First-principles data

| compound | symmetry | system | theory | electronic DOS in a window of about ±0.4 eV centered on the Fermi energy [states/eV per atom] |
|---|---|---|---|---|
| Sc₆CoTe₂ | P6̄2m | neutral Coᵢ defect, calculated in a cell of 27 atoms | HSE12s | 0.595 |
| MgCo₆P₄ | P6̄m2 | - | LDA | 0.583 |
| PtBi₂Se | R3̄m | Cl_Se defect, 1/7 substitution | PBEsol | 0.475 |
| Y4In2O | P21/m | C substituting for O, 1 in 4 | HSE06 | 0.468 |